Simulation summary

1. (11$\bar{2}$0)-oriented Ga$_3$Y$_2$Zn surface (space group P3m1), 4.3 Å film: r²SCAN specific surface energy 1.30 J/m2
2. Cl$_2$F$_2$La$_2$Se (space group R$\bar{3}$m), neutral native Se interstitial, 28-atom cell: HSE06+D3(BJ) computed widest gap in the density of states around E$_F$ 2.683 eV, computed energy gap between occupied and unoccupied states 2.683 eV